{"formula": "OsTa2B2", "sg": "P4/mnc", "case": "(100) slab", "xc": "r2SCAN+rVV10", "WF [eV]": 4.28}
{"formula": "AlIr2Lu2", "sg": "Immm", "case": "(001) slab", "xc": "DFT-r2SCAN", "WF [eV]": 2.80}
{"formula": "Ir2SrGe2", "sg": "I4/mmm", "case": "(001) slab", "xc": "r2SCAN+rVV10", "WF [eV]": 1.77}
{"formula": "ZnAu2Hf", "sg": "Fm-3m", "case": "(111) slab", "xc": "r2SCAN+rVV10", "WF [eV]": 4.86}